Compound; Functional; Remark; Result
substitutional Fe on the W site with an adjacent H adatom in freestanding single-layer 2H-WSe2; r²SCAN+rVV10; "the same atoms are lower as another defect; a lower bound, as the guest's own compounds aren't counted; not checked against measurements"; "formation energy when neutral (W-rich, with Fe from bcc Fe and H from H2 gas) 3.02 eV; formation energy when neutral (Se-rich, with Fe from bcc Fe and H from H2 gas) 1.40 eV"
As on Se's site in free-standing monolayer 2H-MoSe2; rev-vdW-DF2; not checked against measurements; formation energy when neutral (from solid As and solid Se) 1.64 eV